{"formula": "Ca₄Mg₃In₂", "sg": "P-3m1", "xc": "DFT (r2SCAN)", "bare Drude plasma energy [eV]": 3.37, "smallest principal value of unscreened ħω_p [eV]": 3.13, "position of the lowest plasmon resonance [eV]": 10.31, "−Re(ε)/Im(ε) at a wavelength of 633 nm": 0.58, "total solar absorptance of an opaque surface [%]": 35, "luminous transmittance of a 10 nm thick film [%]": 34}
{"formula": "GdGeSbO₆", "sg": "P312", "xc": "hybrid DFT (HSE06)", "calculated smallest direct band-gap energy Eg,dir [eV]": 5.66, "bandgap calculated with spin–orbit coupling (SOC) [eV]": 5.43}
{"formula": "CaMg₄In₅", "sg": "P4/mmm", "xc": "DFT (r2SCAN)", "ρλ along the worst axis [×10⁻¹⁶ Ω m²]": 19.5}
{"formula": "Ti₄ZnC₃", "sg": "P6₃/mmc", "xc": "DFT (r2SCAN)", "lightness (L*)": 73, "color coordinate a*": 0.00, "b*": -3, "C*": 3}
{"formula": "Rb2MgVBr6", "sg": "R-3m", "xc": "r²SCAN+U+rVV10", "nearest-neighbour Mg–Br distance [Å]": 2.64, "nearest-neighbour V–Br distance [Å]": 2.64, "nearest-neighbour Rb–Br distance [Å]": 3.72}
{"formula": "NbV2Ru3", "sg": "P4/mmm", "xc": "DFT (r2SCAN)", "Nb 4d partial density of states at the Fermi level per eV per Nb atom": 0.52, "V 3d partial density of states at the Fermi level per eV per V atom": 1.02, "Ru 4d partial density of states at the Fermi level per eV per Ru atom": 0.44}
{"formula": "Rb₂DyTmSe₄", "sg": "P2/m", "xc": "r²SCAN+rVV10 shifted to the HSE06 gap", "remark": "4f levels left out", "calculated absorption onset relative to the band gap [eV]": 0.80, "E_onset (direct absorption, α = 10/μm) [eV]": 3.59, "absorption coefficient at 589 nm from direct transitions [per μm]": 0.00, "η_max of an ideal 0.5 μm thick solar cell (direct transitions only) [%]": 1.1}
{"formula": "TaPd2Se3", "sg": "P21/m", "xc": "r²SCAN+rVV10", "V/N [Å^3/atom]": 21}
{"formula": "Ba2SbAs", "sg": "Cm", "xc": "r²SCAN+rVV10", "optical reflectivity R at 450 nm [%]": 34, "optical reflectivity R at 550 nm [%]": 34, "optical reflectivity R at 633 nm [%]": 32, "optical reflectivity R at 650 nm [%]": 32}
{"formula": "Sn₄Sb₂TeSe", "sg": "Fmm2", "xc": "r²SCAN+rVV10", "occupation n_5s per Sn atom": 1.7, "EF-referenced center of mass of the occupied Sn 5s partial DOS [eV]": -6.68, "occupation n_5p per Sn atom": 2.1, "occupation n_5s per Sb atom": 1.7, "EF-referenced center of mass of the occupied Sb 5s partial DOS [eV]": -9.30, "occupation n_5p per Sb atom": 3.4}
{"formula": "ZnMnTi₂O₆", "sg": "R3", "xc": "r²SCAN+U", "elastic constant C11 [GPa]": 332, "elastic constant C12 [GPa]": 164, "elastic constant C13 [GPa]": 108, "elastic constant C33 [GPa]": 252, "elastic constant C44 [GPa]": 46.6, "elastic constant C14 [GPa]": 18.1}
{"formula": "Mg₆InSn₂", "sg": "Immm", "xc": "DFT (r2SCAN)", "average Bader volume of Mg [Å3]": 10.3, "average Bader volume of In [Å3]": 47.8, "average Bader volume of Sn [Å3]": 48.2}